First-principles data

Calculations on AgUCl6 (C2/m) with r²SCAN+rVV10 yield a chlorine 3p band centre (filled states only, valence band top at zero) of -2.66 eV. With r²SCAN+rVV10, we obtain for Rb2In2Sb3 (P21/c) an antimony 5s band centre (filled states only, valence band top at zero) of -8.55 eV, a n(Sb 5p) per atom summed over filled states of 3.8 and an antimony 5p band centre (filled states only, valence band top at zero) of -1.76 eV. With r²SCAN+rVV10, we obtain for Cs2TlAgBr4 (Cmcm) a silver 4d band centre (filled states only, valence band top at zero) of -2.50 eV, a n(Br 4p) per atom summed over filled states of 5.6 and a bromine 4p band centre (filled states only, valence band top at zero) of -1.26 eV. With r²SCAN+rVV10, we obtain for K3InBr6 (P21/c) a bromine 4p band centre (filled states only, valence band top at zero) of -0.87 eV. With r²SCAN+rVV10, we obtain for Ba2PbTe3 (Immm) a tellurium 5s band centre (filled states only, valence band top at zero) of -9.49 eV, a n(Te 5p) per atom summed over filled states of 5.1 and a tellurium 5p band centre (filled states only, valence band top at zero) of -0.98 eV. With r²SCAN+rVV10, we obtain for Li2ZnSiTe4 (I-4) a tellurium 5p band centre (filled states only, valence band top at zero) of -1.90 eV. With r²SCAN+rVV10, we obtain for KLiInCl5 (C2/c) a chlorine 3p band centre (filled states only, valence band top at zero) of -1.08 eV. Calculations on K2Dy4Cu4Se9 (C2/m) with r2SCAN meta-GGA yield a selenium 4p band centre (filled states only, valence band top at zero) of -3.06 eV. With r²SCAN+rVV10, we obtain for Ca5Sn2Sb6 (Pbam) an antimony 5p band centre (filled states only, valence band top at zero) of -2.35 eV. Calculations on Na2MnGeBr6 (R3) with r²SCAN+U+rVV10 yield a bromine 4p band centre (filled states only, valence band top at zero) of -2.09 eV. Calculations on KTl3Co2Cl8 (P-3m1) with r²SCAN+U+rVV10 yield a cobalt 3d band centre (filled states only, valence band top at zero) of -2.68 eV, a n(Cl 3p) per atom summed over filled states of 5.6 and a chlorine 3p band centre (filled states only, valence band top at zero) of -1.71 eV. Calculations on RbCaCeBr6 (P-31c) with r²SCAN+U yield a bromine 4p band centre (filled states only, valence band top at zero) of -2.27 eV. Calculations on CsCuCm2S4 (Cmcm) with r²SCAN+rVV10 yield an ε_5f − E_VBM (Cm, occupied states) of -2.89 eV, a n(S 3p) per atom summed over filled states of 4.8 and a sulfur 3p band centre (filled states only, valence band top at zero) of -2.84 eV. Calculations on Rb2AgTaSe4 (Fddd) with r²SCAN+rVV10 yield a selenium 4p band centre (filled states only, valence band top at zero) of -1.94 eV. Calculations on RbNa2Tl3Cl6 (C2/m) with r²SCAN+rVV10 yield a chlorine 3p band centre (filled states only, valence band top at zero) of -1.72 eV. With r2SCAN meta-GGA, we obtain for LaCuTeS (P21/c) a tellurium 5s band centre (filled states only, valence band top at zero) of -11.32 eV, a n(Te 5p) per atom summed over filled states of 4.6, a tellurium 5p band centre (filled states only, valence band top at zero) of -2.84 eV, a n(S 3p) per atom summed over filled states of 4.7 and a sulfur 3p band centre (filled states only, valence band top at zero) of -3.44 eV. Calculations on TlCaCuCl4 (P21/m) with r²SCAN+rVV10 yield a chlorine 3p band centre (filled states only, valence band top at zero) of -3.72 eV. Calculations on Rb3Ce3TiTe8 (R-3m) with r²SCAN+rVV10 yield a titanium 3d band centre (filled states only, valence band top at zero) of -2.59 eV, a n(Te 5s) per atom summed over filled states of 1.7, a tellurium 5s band centre (filled states only, valence band top at zero) of -10.61 eV, a n(Te 5p) per atom summed over filled states of 4.7 and a tellurium 5p band centre (filled states only, valence band top at zero) of -2.22 eV. With r²SCAN+rVV10, we obtain for Cs3SbBr7 (P4/mbm) a bromine 4p band centre (filled states only, valence band top at zero) of -1.99 eV. With r²SCAN+rVV10, we obtain for Tl2Te (C2/c) a tellurium 5p band centre (filled states only, valence band top at zero) of -1.99 eV. Calculations on LaAu5S4 (P-1) with r2SCAN meta-GGA yield a sulfur 3p band centre (filled states only, valence band top at zero) of -3.72 eV. Calculations on BaGa2I8 (C2/m) with r²SCAN+rVV10 yield an iodine 5p band centre (filled states only, valence band top at zero) of -1.33 eV. With r2SCAN meta-GGA, we obtain for RbCuUS4 (P-1) a uranium 5f band centre (filled states only, valence band top at zero) of -1.00 eV, a n(S 3p) per atom summed over filled states of 4.5 and a sulfur 3p band centre (filled states only, valence band top at zero) of -2.66 eV. Calculations on SbSeI (Pnma) with r²SCAN+rVV10 yield an iodine 5p band centre (filled states only, valence band top at zero) of -1.64 eV. With r²SCAN+rVV10, we obtain for K2GeBr4 (Fdd2) a bromine 4p band centre (filled states only, valence band top at zero) of -1.61 eV. Calculations on CsHgHfTe3 (P-1) with r²SCAN+rVV10 yield a tellurium 5s band centre (filled states only, valence band top at zero) of -10.99 eV, a n(Te 5p) per atom summed over filled states of 4.7 and a tellurium 5p band centre (filled states only, valence band top at zero) of -2.34 eV. With r²SCAN+rVV10, we obtain for RbCaInTe3 (Cmcm) a tellurium 5s band centre (filled states only, valence band top at zero) of -10.23 eV, a n(Te 5p) per atom summed over filled states of 4.8 and a tellurium 5p band centre (filled states only, valence band top at zero) of -1.60 eV. With r²SCAN+rVV10, we obtain for FrPbAs (R3m) an arsenic 4p band centre (filled states only, valence band top at zero) of -1.98 eV. Calculations on delta-RbPbI3 with r²SCAN+rVV10 yield an iodine 5p band centre (filled states only, valence band top at zero) of -1.43 eV. With r²SCAN+rVV10, we obtain for InSbSe (Cm) an antimony 5p band centre (filled states only, valence band top at zero) of -1.94 eV, a n(Se 4p) per atom summed over filled states of 4.5 and a selenium 4p band centre (filled states only, valence band top at zero) of -2.66 eV. Calculations on RbK2AlP2 (Ibam) with r²SCAN+rVV10 yield a phosphorus 3p band centre (filled states only, valence band top at zero) of -1.49 eV. Calculations on LiCuGa2S4 (I-4) with r2SCAN meta-GGA yield a sulfur 3p band centre (filled states only, valence band top at zero) of -3.39 eV.